Computed values

Task: estimate the vdW-DF3-opt2 result for an isolated sheet of ZrTe [P4/nmm, #129] (2 layers).
Answer: cleavage energy 0.63 J/m²

Task: estimate the r2SCAN+D4 result for a sheet of YbOBr [P4/nmm] (1 layer).
Answer: cleavage energy 0.21 J/m²

Q: What does optPBE-vdW give for an isolated sheet of SiSbTe₃ [R-3, #148] (1 layer)?
A: The cleavage energy is 0.29 J/m².

Q: What does rVV10 give for an isolated sheet of WSnS₄ [Pmmn, #59] (3 layers)?
A: The cleavage energy is 0.47 J/m².

Q: What does rVV10 give for an isolated sheet of GaSF [P3m1, #156] (1 layer)?
A: The cleavage energy is 0.52 J/m².

Task: estimate the r2SCAN+D3(BJ) result for an isolated sheet of ZrTe₂ [R-3m, #166] (1 layer).
Answer: cleavage energy 0.32 J/m²

Q: What does BEEF-vdW give for an isolated sheet of CrGe₂F₆ [P-1, #2] (1 layer)?
A: The cleavage energy is 0.11 J/m².

Q: What does rVV10 give for a sheet of Ti2PSe2 [R-3m] (3 layers)?
A: The cleavage energy is 0.51 J/m².

Q: What does SevenNet-l3i5+D3(BJ) (machine-learned potential) give for an isolated sheet of WMo₂S₆ [Cm, #8] (1 layer)?
A: The cleavage energy is 0.54 J/m².

Task: estimate the r2SCAN+D3(BJ) result for an isolated sheet of WSeTe [C2/m, #12] (1 layer).
Answer: cleavage energy 0.41 J/m²

Task: estimate the HSE06+D3 result for an isolated sheet of ordered ZrS₀.₅Se₁.₅ [Pmn2₁, #31] (1 layer).
Answer: cleavage energy 0.23 J/m²

Task: estimate the r2SCAN+rVV10 result for an isolated sheet of Cu₂Te [Cmcm, #63] (2 layers).
Answer: cleavage energy 0.67 J/m²

Q: What does vdW-DF2 give for an isolated sheet of RuS [P4/nmm, #129] (4 layers)?
A: The cleavage energy is 0.33 J/m².

Task: estimate the DFT (LDA) result for an isolated sheet of MnAsSe₄ [C2/m, #12] (1 layer).
Answer: cleavage energy 0.26 J/m²

Task: estimate the PET-MAD-S 1.6+D3(BJ) (machine-learned potential) result for an isolated sheet of ordered Hf₀.₈Zr₀.₂S₂ [C2/m, #12] (1 layer).
Answer: cleavage energy 0.34 J/m²

Task: estimate the PET-MAD-S 1.6+D3(BJ) (machine-learned potential) result for an isolated sheet of AlSe [P6₃mc, #186] (4 layers).
Answer: cleavage energy 0.27 J/m²

Q: What does r2SCAN+D3(BJ) give for an isolated sheet of Ta₂MoS₅Se [Cm, #8] (2 layers)?
A: The cleavage energy is 0.49 J/m².

Task: estimate the MACE-MPA-0+D3(BJ) (machine-learned potential) result for an isolated sheet of 6H-PbI₂ (1 layer).
Answer: cleavage energy 0.19 J/m²

Task: estimate the rVV10 result for a sheet of LiZnCl3 [Cmc21] (2 layers).
Answer: cleavage energy 0.25 J/m²

Q: What does HSE06+D3 give for an isolated sheet of SbAsO₃ [P2₁/c, #14] (2 layers)?
A: The cleavage energy is 0.24 J/m².

Task: estimate the r2SCAN+rVV10 result for an isolated sheet of CrSeBr [Pmmn, #59] (1 layer).
Answer: cleavage energy 0.25 J/m²

Task: estimate the DFT (LDA) result for an isolated sheet of PoSbBr [P3m1, #156] (2 layers).
Answer: cleavage energy 0.50 J/m²

Task: estimate the r2SCAN+D3(BJ) result for a sheet of ZrNbSe4 [P2/m] (2 layers).
Answer: cleavage energy 0.46 J/m²

Task: estimate the r2SCAN+D3(BJ) result for an isolated sheet of Hf₂TaSe₆ [C2/m, #12] (1 layer).
Answer: cleavage energy 0.35 J/m²